trigonal InCd₂Li₃S₄ [P3̄m1] / a calculation of effective masses (r2SCAN on HSE06's structure, without spin-orbit coupling) / hole effective mass in the lightest direction: 0.27 m_0 / effective hole mass mh* along the direction of largest mass: 3.79 m_0 / energy separation between the highest and second-highest valence bands at the VBM k-point: 0.87 eV / smallest splitting between the lowest and next conduction bands near the conduction band minimum: 0.71 eV / r2SCAN minimum direct VB1–VB2 splitting near the VBM: 0.77 eV
monoclinic Ga₂CuSi₂As₅ [C2] / a calculation of effective masses (r2SCAN on HSE06's structure, without spin-orbit coupling) / hole effective mass in the lightest direction: 0.37 m_0 / effective hole mass mh* along the direction of largest mass: 0.50 m_0 / energy separation between the highest and second-highest valence bands at the VBM k-point: 0.01 eV / smallest splitting between the lowest and next conduction bands near the conduction band minimum: 0.13 eV / closest approach in energy of the top valence band to the next lower band around the VBM: 0.00 eV / energy separation between the CBM and the opposite-spin conduction band edge: 0.00 eV